Computed values

formula; system; theory; average Bader charge per Y atom [e]; average Bader charge per Hf atom [e]; average Bader charge per Zr atom [e]; average Bader charge per O atom [e]; average Bader charge per Cl atom [e]
Y,Cl-codoped monoclinic Hf0.5Zr0.5O2 (P21/c) with Y on 6.25% of cation sites and Cl on 3.12% of anion sites; fully relaxed Hf15Zr15Y2O62Cl2 supercell, one special quasi-random structure; r2SCAN+rVV10; 2.24; 2.72; 2.67; -1.35; -0.71